Computed values

With LDA, we obtain for Ni5Sb (Cmmm) a density of states within about 0.4 eV of the Fermi level of 1.351 states/eV per atom.